Simulation summary

We ran r²SCAN on Ba2SrTa2O8 [R-3m] (on the lattice of Ba2SrV2O8) and found that its hole eff. mass (directional harmonic avg.) is 2.596 m_e.

We ran r²SCAN+D3(BJ) on stibnite-type Bi$_{2}$S$_{3}$ (uniaxial strain ∥ [001]: -3%, transverse dimensions constant) and found that its hole eff. mass (directional harmonic avg.) is 0.821 m_e, its strain-induced change in total energy is 5.432 meV per atom and its applied uniaxial stress (σ > 0 for tension) is -2.351 GPa.

When C$_{2}$H$_{4}$N$_{2}$NiSe$_{4}$ [No. 14] (lattice fixed to that of C$_{2}$H$_{4}$N$_{2}$NiS$_{4}$) is calculated with r²SCAN+rVV10 (remark: doubtful), the hole eff. mass (directional harmonic avg.) is 3.212 m_e.

When Ba2C3 [Pnnm] is calculated with PBEsol+D3, the hole eff. mass (directional harmonic avg.) is 0.904 m_e.

When RbHg2ScTe4 [I222, orthorhombic] (+0.75% shear strain between [010] and [100]) is calculated with r²SCAN, the hole eff. mass (directional harmonic avg.) is 1.615 m_e, the strain-induced change in total energy is 0.079 meV per atom and the stress in shear is 0.082 GPa.

We ran PBEsol on Ba5Bi2OTe [P4/mmm] and found that its hole eff. mass (directional harmonic avg.) is 0.155 m_e, its VRH shear modulus G is 19.11 GPa, its Young's modulus E in the Hill approximation is 48.30 GPa, its C11 is 66.71 GPa and its C12 is 20.96 GPa.

When TeAsI [No. 11] ((100) in-plane biaxial strain of -1.2%) is calculated with rev-vdW-DF2, the hole eff. mass (directional harmonic avg.) is 0.441 m_e, the strain-induced change in total energy is 1.638 meV per atom and the mean biaxial stress (tension positive) is -0.656 GPa.

We ran r²SCAN on AlScAgLiS$_{4}$ [No. 82] and found that its hole eff. mass (directional harmonic avg.) is 1.968 m_e, its VRH shear modulus G is 15.54 GPa, its Young's modulus E in the Hill approximation is 42.35 GPa, its C11 is 64.90 GPa and its C12 is 45.62 GPa.

We ran N12 on PtSrTeO$_{6}$ [No. 149] and found that its hole eff. mass (directional harmonic avg.) is 3.182 m_e, its VRH shear modulus G is 49.41 GPa, its Young's modulus E in the Hill approximation is 128.2 GPa, its C11 is 226.2 GPa and its C12 is 110.9 GPa.

Experiment gives unstrained SiC (α, hexagonal, P63mc) a hole mass of 1 m_e. We ran PBEsol on 33R-SiC [R3m] (-1.2% biaxial strain in the (10-10) plane) and found that its hole eff. mass (directional harmonic avg.) is 0.598 m_e, its strain-induced change in total energy is 5.255 meV per atom and its mean biaxial stress (tension positive) is -6.825 GPa.

We ran r²SCAN on CaZn5Se6 [C2/m] (remark: doubtful) and found that its hole eff. mass (directional harmonic avg.) is 0.698 m_e.

When C$_{10}$H$_{20}$MgO$_{12}$ [No. 2] (at 1 GPa) is calculated with LDA, the hole eff. mass (directional harmonic avg.) is 4.279 m_e.

We ran r²SCAN-L on Cr2SSe2 [R-3m] and found that its hole eff. mass (directional harmonic avg.) is 0.531 m_e and its largest atomic spin magnetic moment is 3.026 μB.

When C$_{7}$H$_{8}$Se [No. 4] is calculated with r²SCAN+D3(BJ), the hole eff. mass (directional harmonic avg.) is 3.061 m_e.

When ordered Mg$_{0.25}$Zn$_{0.5}$Hg$_{0.25}$S [No. 82] is calculated with PBEsol, the hole eff. mass (directional harmonic avg.) is 0.364 m_e.

When C$_{3}$H$_{3}$BrN$_{2}$O$_{3}$ [No. 11] ((001) in-plane biaxial strain of +1%) is calculated with rVV10 (remark: doubtful), the hole eff. mass (directional harmonic avg.) is 2.984 m_e.

When Al$_{4}$ZnSb$_{4}$S [No. 160] (lattice fixed to that of ZnAl$_{4}$As$_{4}$S) is calculated with r²SCAN, the hole eff. mass (directional harmonic avg.) is 0.280 m_e.

When CBr3F [Pnma] (at 3 GPa) is calculated with rVV10, the hole eff. mass (directional harmonic avg.) is 2.141 m_e.

We ran r²SCAN on MgZnO2 [Cm] (+1.6% biaxial strain in the (001) plane) (remark: doubtful) and found that its hole eff. mass (directional harmonic avg.) is 1.023 m_e.

When ordered Mo$_{0.25}$W$_{0.75}$Te$_{2}$ [No. 44] ((010) in-plane biaxial strain of -2%) is calculated with r²SCAN+rVV10 (remark: doubtful), the hole eff. mass (directional harmonic avg.) is 0.536 m_e.

When TaO$_{2}$ [No. 88] is calculated with r²SCAN+D3(BJ), the hole eff. mass (directional harmonic avg.) is 2.560 m_e.

When Zr$_{3}$PbSrO$_{8}$ [No. 8] is calculated with r²SCAN+rVV10 (remark: doubtful), the hole eff. mass (directional harmonic avg.) is 1.428 m_e.

When Ta$_{3}$N$_{5}$ [No. 63] ((100) in-plane biaxial strain of -0.5%) is calculated with PBEsol, the hole eff. mass (directional harmonic avg.) is 0.533 m_e, the strain-induced change in total energy is 0.738 meV per atom and the mean biaxial stress (tension positive) is -1.831 GPa.

When SnO [No. 31] (+2.25% [100]/[001] shear strain) is calculated with mTASK, the hole eff. mass (directional harmonic avg.) is 0.700 m_e.